HgIn2PbCl4 (C2/m); HSE06; mean atomic volume: 32 Å³ per atom
indium mononitride (InN) (P-6m2); PET-OMat-S (machine-learned potential); lowest Γ-point phonon frequency excluding acoustic modes (imaginary reported as negative): 175.8 cm⁻¹
CaY2Ag2Au (I4mm); MACE-MPA-0 (machine-learned potential); K0: 51 GPa
Ag3SF2 (C2/m); r2SCAN; calculated band gap: 0.0 eV
CsCuSe (Cmcm), uniaxial strain ε = +1.2% along [100]; PBEsol; lowest Γ-point phonon frequency excluding acoustic modes (imaginary reported as negative): 21.57 cm⁻¹; average high-frequency dielectric constant: 4.576; directionally averaged long-wavelength refractive index: 2.139
MgGeSe3 (R-3); r2SCAN; mean atomic volume: 23 Å³ per atom
Mg2SnSe4 (I-42m); r2SCAN; calculated band gap: 2.2 eV
BaTeSe2 (P4mm); r2SCAN; N(E) within ~0.4 eV of EF: 0.185 states/eV per atom